HfTe4 [P4/mcc] / hybrid DFT (HSE06) (remark: without scattering by electrons; metallic, and in good metals electrons carry most of the heat; the lattice part leaves out scattering by electrons, so may be too high) / electronic thermal conductivity by Wiedemann Franz at 300 K (r2SCAN) 9.30 W/(m K) / lattice thermal conductivity along a at 300 K by the Boltzmann equation in HSE06 2.83 W/(m K) / lattice thermal conductivity along b at 300 K by the Boltzmann equation in HSE06 2.83 W/(m K) / lattice thermal conductivity along c at 300 K by the Boltzmann equation in HSE06 4.83 W/(m K) / mean lattice thermal conductivity with one isotope of each element at 300 K by the Boltzmann equation in HSE06 3.53 W/(m K) / lattice thermal conductivity in its best direction at 300 K by the Boltzmann equation in HSE06 4.83 W/(m K)
YMnSi [Pnma] / DFT (r2SCAN) / shear modulus 58 GPa / Young's modulus 142 GPa
ReTa3 [Fm-3m] / DFT (r2SCAN) / magnetic moment 0.00 μB per atom
PdCa3Si3 [Cmcm] / DFT (r2SCAN) / volume 21.4 Å³ per atom
bcc iron [Im-3m] / DFT (r2SCAN) / density 7.88 g/cm³ / energy above competing phases 0 meV/atom / cohesive energy 4.66 eV/atom / states at Fermi level 0.73 per eV per atom; vs expt.: density = 7.86 g/cm³ (bc cubic, 293 K), cohesive energy = 4.29 eV per atom (α)
HgSbP [P3m1] / DFT (r2SCAN) / ratio of the second-greatest to the greatest of the three principal plasma energies 0.84 / share of sunlight that a flat surface absorbs 40 % / transmittance of daylight through a film 10 nm thick 13 % / plasmonic quality −ε1/ε2 at 633 nm 0.00 / reflectance at 633 nm 54 % / contrast of the reflectance between polarisations at 633 nm 3 points
K3MnO3 [P21/c] / DFT (r2SCAN) / free path beyond which half of the heat is carried at 300 K by the Boltzmann equation in r2SCAN 11.7 nm / share of the heat-carrying phonons' scattering that is by four-phonon collisions at 300 K by the Boltzmann equation in r2SCAN 8.3 %
Pd4AuBi [C2/m] / DFT (r2SCAN) / volume 16.9 Å³ per atom
rubidium tungstate [C2/m] / AMSET without the carriers' screening of phonons (r2SCAN's bands fitted to HSE06's, with spin-orbit coupling) / mobility of electrons at 900 K by AMSET 3 cm²/(V s) / peak power factor with electrons at 900 K by AMSET 1.3 μW/(cm K²) / Seebeck coefficient with 10¹⁹ electrons per cm³ at 900 K by AMSET -370 μV/K / peak figure of merit with electrons at 900 K for an assumed lattice 0.11 / mobility of electrons at 900 K by AMSET along the second-best axis 3 cm²/(V s) / rate at which polar phonons scatter electrons in the pure crystal at 900 K 1095.7 per ps
CrPS3 [C2/m] / r2SCAN+rVV10 / bulk modulus 35 GPa
CuBiS [Pnma] / r2SCAN+rVV10 / density 7.21 g/cm³ / energy above competing phases 94 meV/atom / cohesive energy 3.41 eV/atom
RuSrSi2 [P21/m] / DFT (r2SCAN) / volume 19.3 Å³ per atom